Simulation summary

| compound | case | theory | remark | shortest Cl–Zn bond length to the surface [angstrom] | longest Cl–Zn(surf) bond length [angstrom] | height z (z = 0 at the top heavy atom of the adsorbate-free surface) [angstrom] |
|---|---|---|---|---|---|---|
| fluorinated hexagonal (wurtzite) ZnO(10-10) with a surface F density of 11.9 nm⁻² | Cl atom (bonded to 2 Zn of the surface) of reacted HCl (split into Cl (on Zn) and H (on O)), adsorption density 0.75 nm⁻² | r2SCAN+rVV10 | the surface is metastable, as it has a lower form; other products may be lower | 2.28 | 2.33 | 0.4 |